Calculated properties

* (010) SrAl2SiO3N2 surface (P212121, #19), Sr termination above N (out of AlN), Al (out of AlN) and O, from the bulk band edges: r²SCAN EA 1.55 eV
* (10-10) Na2OsO4 surface (P-62m, #189), O termination above O and NaOs, from the bulk band edges: r²SCAN EA 4.94 eV
* Ti8C5 (R-3m, #166), C/Ti site exchange, charge: 0: r²SCAN (remark: ends as another defect, in which an exchanged atom lies far from the site that it was given) total energy change on exchanging the positions of two nearby atoms 11.40 eV
* Bi2Te2.667Se0.333 (R-3m, #166), random mixed crystal: HSE Ec(k) − E_VBM at zone-boundary k = (0, 0, 1.5) 1.09 eV, Ec(k) − E_VBM at zone-boundary k = (0.5, 0, 0.5) 1.17 eV